Relaxed structures from a DFT study of these cases:
- bis(ethylcyclopentadienyl)ruthenium adsorbed on a full inhibitor layer of butanethiol (bound by BuSH + OH* → C4H9S* + H2O; 3.8 per nm²) on a disordered RuO2 layer on Ru(0001), with 3.8 OH per nm² (a model of ruthenium's native oxide)
- the reaction [C4H9S]* + Ru(EtCp)2 → EtCp* + [C4H9S]Ru(EtCp) (Ru(EtCp)2 = bis(ethylcyclopentadienyl)ruthenium) at a full inhibitor layer of butanethiol (bound by BuSH + OH* → C4H9S* + H2O; 3.8 per nm²) on a disordered RuO2 layer on Ru(0001), with 3.8 OH per nm² (a model of ruthenium's native oxide)
- bis(ethylcyclopentadienyl)ruthenium adsorbed on a full inhibitor layer of butanethiol (bound by BuSH + OH* → C4H9S* + H2O; 3.8 per nm²), less one molecule per cell, on a disordered RuO2 layer on Ru(0001), with 3.8 OH per nm² (a model of ruthenium's native oxide)
- the reaction Ru(EtCp)2 → C14H17Ru* + H* (by C-H scission; Ru(EtCp)2 = bis(ethylcyclopentadienyl)ruthenium) at a full inhibitor layer of butanethiol (bound by BuSH + OH* → C4H9S* + H2O; 3.8 per nm²), less one molecule per cell, on a disordered RuO2 layer on Ru(0001), with 3.8 OH per nm² (a model of ruthenium's native oxide)
- the reaction [C4H9S]* + Ru(EtCp)2 → EtCp* + [C4H9S]Ru(EtCp) (Ru(EtCp)2 = bis(ethylcyclopentadienyl)ruthenium) at a full inhibitor layer of butanethiol (bound by BuSH + OH* → C4H9S* + H2O; 3.8 per nm²), less one molecule per cell, on a disordered RuO2 layer on Ru(0001), with 3.8 OH per nm² (a model of ruthenium's native oxide)
- the reaction O-H* + Ru(EtCp)2 → O-Ru(EtCp)* + EtCpH (Ru(EtCp)2 = bis(ethylcyclopentadienyl)ruthenium) at a full inhibitor layer of butanethiol (bound by BuSH + OH* → C4H9S* + H2O; 3.8 per nm²), less one molecule per cell, on a disordered RuO2 layer on Ru(0001), with 3.8 OH per nm² (a model of ruthenium's native oxide)

They can include metastable forms and reference structures, such as a clean host or a free molecule. Learned potentials proposed many of the starting structures, and made any amorphous part.

A slab (C24H54O29Ru91S6, net moment 2.6 μB), relaxed in r2SCAN+rVV10 with the first 25 atoms held:
204
Lattice="13.485 0 0 -6.7425 11.6784 0 0 0 30" pbc="T T F"
Ru 1.348 0.779 6
Ru 4.045 0.779 6
Ru 6.742 0.779 6
Ru 9.439 0.779 6
Ru 12.136 0.779 6
Ru 0 3.114 6
Ru 2.697 3.114 6
Ru 5.394 3.114 6
Ru 8.091 3.114 6
Ru 10.788 3.114 6
Ru -1.349 5.45 6
Ru 1.348 5.45 6
Ru 4.045 5.45 6
Ru 6.742 5.45 6
Ru 9.439 5.45 6
Ru -2.697 7.786 6
Ru 0 7.786 6
Ru 2.697 7.786 6
Ru 5.394 7.786 6
Ru 8.091 7.786 6
Ru -4.046 10.121 6
Ru -1.349 10.121 6
Ru 1.348 10.121 6
Ru 4.045 10.121 6
Ru 6.742 10.121 6
Ru 5.389 1.558 8.038
Ru 1.345 3.901 8.028
Ru 6.739 3.867 8.028
Ru 9.421 3.87 8.023
Ru -2.67 6.231 8.005
Ru -0.014 6.245 8.035
Ru 5.39 6.237 8.042
Ru 8.088 6.254 8.014
Ru -4.046 8.554 8.037
Ru -1.339 8.572 8.048
Ru 1.355 8.568 8.041
Ru 6.742 8.561 8.025
Ru -5.371 10.92 8.041
Ru -2.705 10.891 8.044
Ru 0.003 1.542 8.062
Ru 8.093 1.534 8.084
Ru 10.775 1.529 8.092
Ru 2.681 1.564 8.075
Ru -1.362 3.894 8.052
Ru 4.043 3.901 8.062
Ru 2.722 6.24 8.051
Ru 4.074 8.59 8.089
Ru -0.01 10.897 8.078
Ru 2.712 10.887 8.1
Ru 5.388 10.912 8.065
Ru 6.778 5.403 10.02
Ru 9.444 5.438 9.977
Ru 1.342 5.518 10.04
Ru 6.829 10.219 10.047
Ru 6.666 0.761 10.148
Ru 4.041 0.87 10.145
Ru 8.104 3.03 10.133
Ru 5.393 3.09 10.112
Ru 10.738 3.089 10.075
Ru -0.027 3.174 10.067
Ru 2.607 3.168 10.142
Ru 4.087 5.473 10.138
Ru -2.694 7.733 10.07
Ru -0.016 7.79 10.126
Ru 2.766 7.789 10.121
Ru 8.163 7.78 10.133
Ru -3.985 10.056 10.111
Ru 1.311 0.83 10.173
Ru 12.17 0.833 10.188
Ru -1.301 5.451 10.173
Ru 5.415 7.7 10.19
Ru 1.242 10.021 10.153
Ru -1.318 10.111 10.174
Ru 9.404 0.851 10.255
Ru 4.243 10.064 10.291
O 2.578 10.721 11.415
O -0.679 4.237 11.72
O -2.767 9.839 11.845
O 8.755 2.138 11.902
O 6.865 5.075 11.933
O 9.518 5.136 11.856
O 4.032 1.353 12.047
O 1.196 5.947 12.036
O 6.48 0.647 12.105
O 12.015 1.136 12.146
O 2.257 3.366 12.098
O 2.949 7.919 12.1
O 1.313 0.991 12.218
O 5.594 7.469 12.172
O 8.43 7.631 12.184
Ru 6.826 8.948 12.225
O 5.08 9.981 12.208
O 4.101 5.3 12.29
Ru 4.153 3.269 12.367
Ru 6.519 11.384 12.414
Ru -3.896 11.521 12.357
Ru -2.988 7.956 12.622
Ru -2.17 5.416 12.689
Ru -0.266 7.367 12.663
Ru 1.649 9.291 12.67
Ru -0.847 10.494 12.839
Ru 6.972 2.458 12.85
O -5.375 10.243 12.888
Ru 8.209 5.803 13.131
O 10.861 3.542 13.157
Ru 0.831 4.387 13.168
Ru 5.753 5.937 13.326
Ru 2.641 6.361 13.351
O -1.409 8.63 13.54
O 5.505 3.539 13.613
O 8.098 3.959 13.782
O -0.57 5.717 13.794
O -3.424 6.432 13.807
O 0.69 10.416 13.821
O 1.233 7.753 13.861
Ru 11.791 2.006 14.011
Ru 9.396 2.514 13.999
O -0.043 2.925 13.958
O 10.249 0.826 14.181
S -2.541 11.452 14.277
O 7.188 6.548 14.511
H 4.438 10.386 14.457
S 13.064 0.115 14.78
S 2.363 4.591 14.842
S 4.377 7.143 14.779
H -3.297 9.222 14.829
S 7.4 1.497 14.891
H -2.572 5.124 15.285
C 5.136 10.513 15.284
H 5.722 9.592 15.362
C -3.235 10.17 15.37
H -4.257 10.503 15.577
H 2.421 10.865 15.745
H 6.926 3.665 15.796
H 5.59 2.527 15.986
S 10.679 2.819 15.955
C 6.673 2.645 16.096
H 0.566 5.605 16.055
C -2.339 4.562 16.185
H 9.062 6.325 16.244
H 2.961 9.26 16.162
H -1.255 4.538 16.283
H 0.398 3.124 16.438
C 1.433 5.01 16.351
H 4.257 5.303 16.358
C 4.646 6.323 16.393
H -1.385 9.769 16.392
H 5.735 6.255 16.46
C 2.955 10.297 16.511
C -2.42 10.024 16.646
C 4.388 10.823 16.581
H 11.099 0.224 16.754
H 8.446 4.797 16.811
H 4.74 0.426 16.995
H 2.081 5.629 16.972
C 1.064 3.719 17.072
C 9.053 5.659 17.11
H 1.967 3.111 17.208
H -2.828 9.169 17.2
C 10.478 5.204 17.393
H 3.033 7.373 17.381
H 4.92 10.389 17.436
C 7.127 2.323 17.508
C -2.463 11.267 17.53
H 8.205 2.496 17.598
C 4.082 7.114 17.563
H 4.612 8.069 17.645
H 6.963 1.261 17.725
H -2.405 6.081 17.666
H 1.201 10.019 17.747
H -3.51 11.55 17.694
C 2.223 10.393 17.839
H 7.42 6.738 18.049
H 6.468 4.23 18.243
H 2.173 11.429 18.187
H 10.509 4.528 18.257
H -0.399 4.696 18.322
C 8.416 6.365 18.298
H -0.859 2.229 18.42
C 0.42 3.977 18.431
H 5.307 2.938 18.473
C 6.377 3.176 18.526
H 9.018 7.223 18.609
H 2.724 9.809 18.616
H -0.716 10.807 18.732
H 3.686 5.378 18.772
C 4.194 6.345 18.876
C -1.768 11.065 18.869
C -0.106 2.695 19.061
H 1.152 4.454 19.093
H 5.245 6.111 19.075
H 0.7 1.969 19.2
H 8.321 5.699 19.16
H -2.235 10.255 19.435
H 4.93 0.289 19.481
C 6.888 2.976 19.945
H 2.548 7.346 19.87
H -0.561 2.882 20.035
H 7.947 3.239 20.016
C 3.602 7.116 20.047
H 4.124 8.065 20.193
H 6.789 1.933 20.255
H 6.341 3.594 20.66
H 3.671 6.55 20.977

A slab (C27H54O29Ru91S5, net moment 1.7 μB), relaxed in r2SCAN+rVV10 with the first 25 atoms held:
206
Lattice="13.485 0 0 -6.7425 11.6784 0 0 0 32.5" pbc="T T F"
Ru 1.348 0.779 6
Ru 4.045 0.779 6
Ru 6.742 0.779 6
Ru 9.439 0.779 6
Ru 12.136 0.779 6
Ru 0 3.114 6
Ru 2.697 3.114 6
Ru 5.394 3.114 6
Ru 8.091 3.114 6
Ru 10.788 3.114 6
Ru -1.349 5.45 6
Ru 1.348 5.45 6
Ru 4.045 5.45 6
Ru 6.742 5.45 6
Ru 9.439 5.45 6
Ru -2.697 7.786 6
Ru 0 7.786 6
Ru 2.697 7.786 6
Ru 5.394 7.786 6
Ru 8.091 7.786 6
Ru -4.046 10.121 6
Ru -1.349 10.121 6
Ru 1.348 10.121 6
Ru 4.045 10.121 6
Ru 6.742 10.121 6
Ru 5.39 1.557 8.03
Ru 1.342 3.9 8.031
Ru 6.742 3.868 8.035
Ru 9.425 3.867 8.025
Ru -2.672 6.229 8.003
Ru -0.013 6.245 8.029
Ru 5.39 6.229 8.045
Ru 8.084 6.252 8.015
Ru -4.048 8.552 8.033
Ru -1.339 8.572 8.043
Ru 1.354 8.568 8.035
Ru 6.743 8.566 8.033
Ru -5.374 10.922 8.046
Ru -2.705 10.891 8.042
Ru 0.001 1.54 8.07
Ru 8.094 1.536 8.083
Ru 10.78 1.529 8.1
Ru 2.684 1.563 8.083
Ru -1.362 3.891 8.058
Ru 4.04 3.897 8.058
Ru 2.725 6.239 8.053
Ru 4.069 8.593 8.08
Ru -0.01 10.899 8.07
Ru 2.716 10.887 8.099
Ru 5.389 10.92 8.074
Ru 6.771 5.403 10.035
Ru 9.436 5.437 9.974
Ru 1.341 5.523 10.037
Ru 6.664 0.763 10.139
Ru 8.113 3.031 10.13
Ru 5.379 3.091 10.104
Ru 10.742 3.09 10.092
Ru -0.025 3.176 10.072
Ru 4.089 5.469 10.147
Ru -2.692 7.731 10.062
Ru -0.013 7.793 10.114
Ru 2.762 7.796 10.114
Ru 8.169 7.768 10.132
Ru 1.243 10.022 10.146
Ru -3.997 10.054 10.101
Ru 6.823 10.256 10.057
Ru 1.32 0.836 10.186
Ru 9.41 0.845 10.249
Ru 12.178 0.832 10.233
Ru 4.05 0.878 10.157
Ru 2.597 3.163 10.15
Ru -1.298 5.452 10.17
Ru 5.401 7.697 10.162
Ru -1.316 10.11 10.168
Ru 4.252 10.068 10.296
O 2.582 10.726 11.41
O -0.634 4.249 11.712
O 9.478 5.111 11.846
O -2.709 9.82 11.819
O 8.78 2.085 11.879
O 6.797 5.109 11.96
O 1.205 5.967 12.036
O 6.495 0.604 12.1
O 4.048 1.379 12.052
O 2.226 3.407 12.118
O 5.542 7.491 12.134
O 2.947 7.944 12.089
O 1.347 0.976 12.23
O 8.417 7.601 12.175
Ru 6.829 8.921 12.198
O 5.1 9.984 12.21
O 12.073 1.096 12.252
Ru 4.115 3.314 12.338
O 4.116 5.331 12.332
Ru -3.845 11.506 12.325
Ru 6.555 11.355 12.447
Ru -0.269 7.376 12.628
Ru -2.999 7.939 12.609
Ru -2.188 5.381 12.662
Ru 1.647 9.314 12.66
O -5.291 10.206 12.757
Ru -0.845 10.459 12.807
Ru 7.013 2.351 12.877
O 10.875 3.455 12.972
Ru 8.193 5.785 13.124
Ru 0.823 4.434 13.2
Ru 5.761 6.05 13.36
Ru 2.643 6.4 13.351
O -1.419 8.607 13.521
O 5.465 3.226 13.588
O 8.081 3.93 13.749
O -0.613 5.738 13.771
O -3.429 6.402 13.781
O 1.222 7.775 13.84
O 0.688 10.425 13.82
Ru 9.409 2.489 13.929
O -0.04 2.983 13.986
Ru 11.818 2.044 14.073
O 10.326 0.834 14.252
S -2.482 11.414 14.275
H 1.298 0.229 14.538
O 7.213 6.572 14.54
H 7.132 9.351 14.664
S 4.357 7.226 14.804
H -3.379 9.241 14.819
C -6.448 11.583 14.785
S 7.502 1.472 14.944
S 2.205 4.787 14.977
C 6.625 10.246 15.007
H -2.466 5.306 15.348
C -2.982 10.071 15.411
C 12.899 0.76 15.583
H 0.43 6.216 15.696
H -0.891 9.653 15.72
H 7.135 3.679 15.799
S 10.564 2.979 15.894
C 5.528 10.247 15.88
H 4.848 3.103 15.961
H 8.588 5.192 15.985
H -3.819 10.474 15.987
H -0.136 1.604 16.099
C 6.944 2.679 16.187
C 10.681 4.758 16.223
C 1.218 5.681 16.229
H -3.692 7.322 16.249
H 4.963 9.38 16.173
C -1.817 9.622 16.298
C 5.27 11.534 16.301
H 5.179 1.453 16.386
H 4.012 5.458 16.434
H 5.645 6.115 16.446
C 4.587 6.387 16.423
C 5.488 2.48 16.591
H -1.976 8.569 16.55
H 1.895 6.42 16.662
C 9.358 5.296 16.752
H 10.162 0.691 16.92
H -0.072 4.08 16.855
H 7.414 7.324 16.866
H 7.615 2.504 17.036
H -2.033 4.835 16.991
C 9.476 6.766 17.136
C 0.652 4.771 17.303
C 11.02 0.173 17.363
H 3.298 7.813 17.42
H -1.527 11.483 17.351
H 9.037 4.706 17.619
C 4.234 7.274 17.611
C -1.646 10.422 17.588
H 1.441 4.151 17.737
C 8.167 7.347 17.655
H 5.006 8.038 17.742
H 3.131 3.097 17.787
H 3.894 10.908 17.761
H -3.218 6.884 17.887
H -0.725 6.288 17.972
H 8.289 8.386 17.969
H 11.999 1.958 18.115
C 5.249 2.795 18.061
H -0.703 10.115 18.052
H -3.741 10.57 18.182
H 5.521 3.838 18.261
H 3.548 1.487 18.352
C 0.003 5.597 18.412
C 11.601 1.017 18.497
C 3.8 2.546 18.451
H 7.792 6.78 18.513
C -2.781 10.238 18.587
H 5.915 2.18 18.679
H 3.345 5.692 18.77
H 0.772 6.228 18.872
C 4.107 6.47 18.9
H -2.89 9.187 18.864
H 12.416 0.49 18.998
H -1.467 4.131 19.056
H 5.049 5.942 19.087
H 10.836 1.255 19.239
H 3.59 2.849 19.479
C -0.666 4.742 19.48
H -2.601 10.808 19.501
H 0.052 4.059 19.941
H 2.814 7.867 19.94
C 3.764 7.348 20.095
H -1.101 5.356 20.27
H 4.533 8.108 20.254
H 3.679 6.762 21.012

A molecule (C11H18RuS), relaxed in r2SCAN+rVV10:
31
C11H18RuS
C 2.776 -1.111 -2.141
C 2.715 0.391 -1.908
C 1.737 0.763 -0.798
C 1.586 2.234 -0.464
S 0.318 2.309 0.85
H 3.097 -1.633 -1.236
H 1.794 -1.503 -2.416
H 3.474 -1.363 -2.939
H 2.417 0.903 -2.828
H 3.707 0.773 -1.645
H 0.731 0.364 -1.117
H 2.062 0.22 0.125
H 1.258 2.809 -1.333
H 2.527 2.662 -0.109
Ru 0.04 0.059 0.794
C -0.982 -0.558 2.513
C -1.884 -0.526 1.394
C -3.13 0.291 1.293
C -3.445 0.779 -0.115
C -1.395 -1.495 0.437
C -0.231 -2.117 0.967
C 0.051 -1.519 2.23
H -1.069 0.041 3.408
H -3.967 -0.309 1.671
H -3.035 1.146 1.968
H -3.594 -0.054 -0.804
H -2.627 1.392 -0.494
H -4.358 1.377 -0.119
H -1.84 -1.71 -0.523
H 0.376 -2.858 0.469
H 0.889 -1.757 2.869

A slab (C34H64O30Ru92S5, net moment 1.8 μB), relaxed in r2SCAN+rVV10 with the first 25 atoms held:
225
Lattice="13.485 0 0 -6.7425 11.6784 0 0 0 32.5" pbc="T T F"
Ru 1.348 0.779 6
Ru 4.045 0.779 6
Ru 6.742 0.779 6
Ru 9.439 0.779 6
Ru 12.136 0.779 6
Ru 0 3.114 6
Ru 2.697 3.114 6
Ru 5.394 3.114 6
Ru 8.091 3.114 6
Ru 10.788 3.114 6
Ru -1.349 5.45 6
Ru 1.348 5.45 6
Ru 4.045 5.45 6
Ru 6.742 5.45 6
Ru 9.439 5.45 6
Ru -2.697 7.786 6
Ru 0 7.786 6
Ru 2.697 7.786 6
Ru 5.394 7.786 6
Ru 8.091 7.786 6
Ru -4.046 10.121 6
Ru -1.349 10.121 6
Ru 1.348 10.121 6
Ru 4.045 10.121 6
Ru 6.742 10.121 6
Ru 5.389 1.558 8.034
Ru 1.343 3.9 8.031
Ru 6.739 3.871 8.035
Ru 9.421 3.876 8.023
Ru -2.673 6.228 8.013
Ru -0.018 6.245 8.037
Ru 2.72 6.238 8.049
Ru 5.394 6.232 8.046
Ru 8.088 6.251 8.025
Ru -4.046 8.552 8.041
Ru -1.341 8.572 8.049
Ru 1.351 8.567 8.037
Ru 6.745 8.56 8.021
Ru -5.37 10.921 8.044
Ru -2.706 10.889 8.042
Ru 0.006 1.542 8.065
Ru 8.093 1.537 8.082
Ru 10.777 1.53 8.087
Ru 2.681 1.562 8.076
Ru -1.36 3.896 8.055
Ru 4.042 3.896 8.056
Ru 4.071 8.593 8.084
Ru -0.011 10.899 8.071
Ru 2.71 10.887 8.098
Ru 5.385 10.914 8.062
Ru 6.771 5.403 10.044
Ru 9.439 5.435 9.998
Ru 1.336 5.519 10.04
Ru 6.825 10.199 10.034
Ru 6.673 0.766 10.14
Ru 4.045 0.865 10.148
Ru 8.115 3.044 10.123
Ru 5.374 3.093 10.106
Ru 10.738 3.09 10.068
Ru -0.028 3.176 10.071
Ru 2.6 3.154 10.147
Ru 4.089 5.474 10.132
Ru -2.692 7.732 10.078
Ru -0.016 7.791 10.125
Ru 2.762 7.791 10.109
Ru 8.162 7.782 10.142
Ru 1.241 10.024 10.145
Ru -3.983 10.058 10.115
Ru 1.313 0.825 10.186
Ru 12.168 0.84 10.179
Ru 9.409 0.856 10.246
Ru -1.301 5.449 10.188
Ru 5.413 7.709 10.168
Ru -1.317 10.121 10.169
Ru 4.239 10.072 10.28
O 2.576 10.727 11.409
O -0.687 4.226 11.74
O -2.743 9.828 11.845
O 8.826 2.174 11.877
O 9.489 5.127 11.888
O 4.048 1.351 12.041
O 6.817 5.116 11.994
O 1.182 5.945 12.047
O 6.539 0.626 12.1
O 12.063 1.175 12.133
O 2.213 3.394 12.098
O 2.956 7.933 12.084
O 1.331 0.991 12.236
O 5.566 7.499 12.155
O 8.428 7.626 12.197
Ru 6.845 8.953 12.217
O 5.093 9.993 12.191
Ru 4.108 3.282 12.339
O 4.12 5.312 12.287
Ru 6.535 11.396 12.402
Ru -3.878 11.509 12.37
Ru -2.994 7.955 12.636
Ru -2.188 5.418 12.712
Ru -0.272 7.372 12.663
Ru 1.648 9.302 12.653
Ru -0.835 10.476 12.806
Ru 7.063 2.361 12.894
O -5.363 10.247 12.884
Ru 0.817 4.397 13.205
Ru 8.192 5.809 13.176
O 10.883 3.585 13.275
Ru 5.746 6.02 13.322
Ru 2.649 6.359 13.27
O -1.407 8.635 13.541
O 5.485 3.21 13.557
O 8.083 3.959 13.843
O -0.581 5.739 13.81
O -3.429 6.437 13.832
O 1.254 7.758 13.839
O 0.708 10.434 13.805
Ru 11.81 1.979 14.021
Ru 9.41 2.511 14.017
O -0.027 2.925 14.033
O 10.246 0.809 14.059
H 4.382 7.908 14.246
S -2.46 11.487 14.256
O 4.277 6.961 14.425
H 4.355 10.219 14.38
O 7.134 6.638 14.523
S 6.219 11.677 14.743
S 2.423 4.631 14.827
H -3.314 9.328 14.903
S 7.476 1.455 14.956
C 5.006 10.409 15.238
H -1.977 4.871 15.392
H 5.616 9.517 15.436
C -2.93 10.199 15.444
H 1.903 1.109 15.672
H -0.807 9.911 15.754
H 5.754 2.81 15.864
S 10.682 2.695 15.995
H 9.016 5.089 15.974
H -1.885 7.728 15.98
H -3.753 10.624 16.027
H 1.148 6.195 16.117
C 6.775 2.599 16.192
H 7.334 3.536 16.178
H 3.479 11.572 16.172
C -2.438 4.457 16.286
H 2.805 9.165 16.283
C -1.738 9.826 16.323
C 1.751 5.32 16.369
C 4.196 10.802 16.463
H -3.414 6.304 16.627
C 1.849 1.524 16.668
C 9.816 5.245 16.704
H 1.107 4.542 16.79
H 3.538 6.417 16.835
C -1.849 8.399 16.845
H -0.343 1.868 16.939
H -1.681 4.448 17.08
C 3.445 9.613 17.055
H 0.265 8.156 17.194
H -1.666 10.539 17.154
H 4.85 11.248 17.221
H 3.985 1.575 17.313
C 0.659 1.934 17.337
C 2.918 5.64 17.294
H -5.187 9.376 17.275
H 3.549 4.748 17.383
H -2.793 8.27 17.387
H 4.16 8.835 17.35
H 6.239 0.962 17.467
C 2.949 1.782 17.537
C 6.788 1.908 17.548
C -0.676 8.023 17.735
H 7.814 1.64 17.827
H 7.345 5.818 17.781
H 1.832 10.751 17.944
C 9.31 4.953 18.11
H -0.733 6.98 18.057
H 8.984 3.909 18.18
C -5.232 9.876 18.231
C 2.6 10.035 18.25
H 5.244 3.229 18.266
Ru 1.611 0.368 18.524
C 8.173 5.894 18.492
H 8.513 6.933 18.483
H 6.057 10.204 18.502
C 1.01 2.463 18.621
C 6.161 2.766 18.646
H 1.845 6.963 18.611
H -0.632 8.649 18.631
C 2.437 2.367 18.74
C 2.473 6.07 18.686
H 2.097 9.185 18.714
H 10.137 5.061 18.822
H 6.834 3.59 18.894
H -3.088 9.98 18.893
C 7.06 10.315 18.882
H 3.219 10.516 19.013
H 1.843 5.286 19.12
C -4.13 10.19 19.087
H 4.292 7.138 19.197
H -0.152 4.118 19.262
H -0.907 2.559 19.515
H 7.784 5.683 19.49
H 3.025 2.676 19.592
C 0.05 3.087 19.585
C 3.66 6.342 19.6
H 5.105 1.175 19.659
H 4.286 5.449 19.698
C 5.846 1.946 19.889
C -6.057 10.9 20.131
H 6.741 1.446 20.268
C -4.633 10.828 20.266
H 3.341 6.641 20.6
H 5.445 2.567 20.693
H 6.749 11.32 20.859
C 0.537 3.105 21.027
H 1.452 3.692 21.128
H -2.832 11.51 21.165
H 0.752 2.091 21.37
C -3.837 11.209 21.472
H -0.212 3.543 21.688
H 2.45 0.403 21.95
H -3.27 9.186 22.017
C -3.749 10.055 22.473
H -4.745 9.75 22.799
H -3.172 10.34 23.354

A slab (C34H64O30Ru92S5, net moment 2.3 μB), relaxed in r2SCAN+rVV10 with the first 25 atoms held:
225
Lattice="13.485 0 0 -6.7425 11.6784 0 0 0 32.5" pbc="T T F"
Ru 1.348 0.779 6
Ru 4.045 0.779 6
Ru 6.742 0.779 6
Ru 9.439 0.779 6
Ru 12.136 0.779 6
Ru 0 3.114 6
Ru 2.697 3.114 6
Ru 5.394 3.114 6
Ru 8.091 3.114 6
Ru 10.788 3.114 6
Ru -1.349 5.45 6
Ru 1.348 5.45 6
Ru 4.045 5.45 6
Ru 6.742 5.45 6
Ru 9.439 5.45 6
Ru -2.697 7.786 6
Ru 0 7.786 6
Ru 2.697 7.786 6
Ru 5.394 7.786 6
Ru 8.091 7.786 6
Ru -4.046 10.121 6
Ru -1.349 10.121 6
Ru 1.348 10.121 6
Ru 4.045 10.121 6
Ru 6.742 10.121 6
Ru 5.386 1.559 8.042
Ru 1.348 3.897 8.032
Ru 6.739 3.867 8.026
Ru 9.42 3.874 8.026
Ru -2.671 6.229 8.009
Ru -0.017 6.244 8.036
Ru 2.718 6.239 8.044
Ru 5.393 6.237 8.038
Ru 8.091 6.253 8.017
Ru -4.045 8.554 8.04
Ru -1.34 8.57 8.049
Ru 1.353 8.566 8.037
Ru 6.742 8.561 8.023
Ru -5.37 10.921 8.041
Ru -2.706 10.892 8.045
Ru 0.003 1.543 8.064
Ru 8.094 1.535 8.082
Ru 10.774 1.531 8.09
Ru 2.679 1.567 8.078
Ru -1.36 3.894 8.055
Ru 4.041 3.897 8.063
Ru 4.075 8.59 8.087
Ru -0.011 10.897 8.073
Ru 2.712 10.888 8.097
Ru 5.387 10.913 8.065
Ru 6.774 5.402 10.017
Ru 9.445 5.438 9.99
Ru 1.34 5.513 10.038
Ru 6.829 10.21 10.042
Ru 6.669 0.762 10.141
Ru 4.038 0.864 10.143
Ru 8.103 3.026 10.135
Ru 5.397 3.089 10.116
Ru 10.738 3.09 10.073
Ru -0.026 3.172 10.075
Ru 4.085 5.471 10.118
Ru -2.695 7.733 10.076
Ru -0.015 7.79 10.127
Ru 2.767 7.786 10.108
Ru 8.164 7.781 10.135
Ru 1.243 10.023 10.145
Ru -3.98 10.056 10.115
Ru 1.307 0.829 10.175
Ru 12.166 0.833 10.184
Ru 2.613 3.168 10.165
Ru -1.3 5.446 10.182
Ru 5.414 7.7 10.184
Ru -1.318 10.114 10.166
Ru 9.404 0.853 10.254
Ru 4.239 10.061 10.282
O 2.582 10.72 11.408
O -0.689 4.227 11.733
O -2.781 9.85 11.848
O 8.745 2.159 11.907
O 9.51 5.145 11.876
O 4.028 1.332 12.049
O 6.869 5.078 11.95
O 1.176 5.924 12.041
O 6.484 0.675 12.091
O 12 1.133 12.146
O 2.262 3.343 12.126
O 2.968 7.904 12.084
O 1.293 0.972 12.227
O 4.091 5.268 12.241
O 5.6 7.456 12.174
O 8.43 7.632 12.189
Ru 6.832 8.939 12.215
O 5.072 9.959 12.201
Ru 4.172 3.231 12.392
Ru 6.498 11.372 12.413
Ru -3.91 11.514 12.384
Ru -2.99 7.97 12.629
Ru 1.656 9.276 12.647
Ru -2.179 5.425 12.705
Ru -0.265 7.368 12.659
Ru 6.949 2.52 12.841
Ru -0.829 10.526 12.819
O -5.392 10.235 12.899
O 10.878 3.567 13.22
Ru 0.816 4.386 13.211
Ru 8.198 5.818 13.159
Ru 5.731 5.89 13.279
Ru 2.647 6.318 13.255
O -1.396 8.653 13.512
O 5.507 3.644 13.63
O 8.102 3.968 13.797
O -0.574 5.727 13.811
O -3.425 6.449 13.82
O 1.264 7.734 13.837
O 0.716 10.418 13.79
Ru 11.786 1.987 14.013
Ru 9.4 2.511 13.996
O -0.026 2.884 13.996
O 10.234 0.818 14.179
H 4.429 7.806 14.201
S -2.495 11.49 14.273
O 4.289 6.867 14.398
O 7.095 6.572 14.49
H 4.264 10.357 14.473
S 12.977 0.006 14.749
S 7.395 1.485 14.831
S 2.407 4.619 14.837
H -3.323 9.313 14.895
H 5.588 9.482 15.293
C 5.023 10.423 15.255
H -2.042 4.942 15.359
C -2.938 10.178 15.446
H 1.774 1.252 15.726
H -0.814 9.857 15.693
H 5.661 2.562 16.023
S 10.652 2.759 15.975
H 7.125 3.551 16.047
H 8.929 5.064 15.981
H -1.881 7.696 15.978
H 1.189 6.269 16.07
H -3.758 10.581 16.05
C 6.744 2.534 16.167
H 2.466 9.936 16.168
C -2.491 4.524 16.257
C -1.726 9.796 16.293
C 1.782 5.397 16.357
H -3.53 6.352 16.533
H 10.78 0.102 16.584
C 4.404 10.751 16.603
C 1.723 1.71 16.701
C 9.745 5.289 16.674
H 3.621 6.457 16.685
H 1.137 4.658 16.841
C -1.843 8.377 16.835
H 3.561 8.784 16.92
C 3.235 9.831 16.943
H -0.473 1.919 17.028
H -1.729 4.537 17.046
H -1.609 10.522 17.108
C 2.984 5.752 17.227
H 0.271 8.165 17.19
H 3.869 1.947 17.251
C 0.531 2.077 17.391
H 3.585 4.849 17.382
H -2.786 8.255 17.38
H 5.173 10.704 17.381
H 6.837 0.848 17.505
C 7.133 1.904 17.499
C 2.832 2.087 17.511
H 8.225 1.915 17.592
H 7.806 9.618 17.585
C -0.668 8.014 17.728
H 7.294 5.831 17.783
H -0.707 6.968 18.045
C 9.295 5.053 18.108
H 9.016 4.001 18.245
C 2.651 10.17 18.309
H 8.428 7.012 18.427
H 2.01 7.246 18.433
H 2.358 11.223 18.35
C 8.129 5.962 18.478
H 1.768 9.571 18.535
C -5.419 10.149 18.489
H -3.177 10.121 18.487
Ru 1.629 0.64 18.625
C 0.892 2.692 18.634
H 6.669 3.69 18.614
C 2.594 6.332 18.58
H -0.642 8.636 18.628
H 5.425 2.46 18.688
C 6.509 2.612 18.699
C 2.325 2.694 18.701
H 11.572 2.549 18.812
H 10.137 5.234 18.787
H 4.478 7.349 18.929
C -4.098 10.415 18.963
H 1.939 5.627 19.105
H 3.383 9.998 19.103
H -0.23 4.353 19.327
C 3.82 6.635 19.432
H 6.073 10.647 19.383
C 7.149 10.695 19.438
H 2.914 3.102 19.511
H 7.765 5.77 19.489
C -0.043 3.311 19.625
H 4.404 5.728 19.612
C -1.376 2.584 19.763
C 7.087 2.105 20.014
H 6.957 1.024 20.109
H 12.269 1.554 20.087
H 8.159 2.312 20.073
C -4.187 11.133 20.197
H 4.533 0.191 20.408
H 3.546 7.057 20.4
H 11.464 3.084 20.488
C -5.579 11.294 20.49
H 0.458 3.364 20.597
H 6.606 2.576 20.874
C -3.032 11.542 21.052
H 0.76 0.104 21.365
H -2.245 9.544 21.367
H 3.425 0.73 21.655
C -2.554 10.407 21.959
H -3.352 10.081 22.629
H -1.705 10.723 22.568
